First-principles data

According to r2SCAN+rVV10, ZrO2:Y,Nb (12.5 and 12.5 cat%, respectively) in the monoclinic P21/c phase (stress-free, Zr24Y4Nb4O64 SQS supercell, one configuration) (remark: not checked against measurements) has a Hill bulk modulus of 147 GPa and a Hill shear modulus of 86 GPa.